compound, symmetry, system, theory, result
LaLiSTe, R-3m, biaxially strained by -0.75% in the (10-10) plane, r2SCAN+SOC, calculated smallest valence-to-conduction band gap at the same k-point 2.667 eV
NaInS2, P-3m1, -, HSE, calculated smallest valence-to-conduction band gap at the same k-point 3.096 eV; hole effective mass (harmonic mean over directions) 0.662 m_0
In2GaAlAs4, P3m1, -, r²SCAN, calculated smallest valence-to-conduction band gap at the same k-point 0.365 eV
CdZn2SeTe2, P2, -1.2% uniaxial deformation along [010], SCAN+rVV10, calculated smallest valence-to-conduction band gap at the same k-point 0.633 eV